KPd2Se3 (R-3m, rhombohedral) by DFT-r2SCAN → B0 28 GPa